First-principles data

gaseous RuMe, name: methylruthenium | binary-encounter-Bethe (BEB) theory on G0W0 levels//ωB97X-D3(BJ) (remark: not checked against measurements) | ionization rate constant K_iz for Maxwellian electrons at T_e = 2 eV 1.2e-15 m³/s | ionization rate constant K_iz for Maxwellian electrons at T_e = 3 eV 6.4e-15 m³/s | ionization rate constant K_iz for Maxwellian electrons at T_e = 5 eV 2.8e-14 m³/s | ionization rate constant K_iz for Maxwellian electrons at T_e = 10 eV 1.1e-13 m³/s
gaseous SnCl3(SMe), name: trichloro(methanethiolato)tin | binary-encounter-Bethe (BEB) theory on G0W0 levels//ωB97X-D3(BJ) (remark: not checked against measurements) | ionization rate constant K_iz for Maxwellian electrons at T_e = 2 eV 4.2e-16 m³/s | ionization rate constant K_iz for Maxwellian electrons at T_e = 3 eV 3.9e-15 m³/s | ionization rate constant K_iz for Maxwellian electrons at T_e = 5 eV 2.8e-14 m³/s | ionization rate constant K_iz for Maxwellian electrons at T_e = 10 eV 1.5e-13 m³/s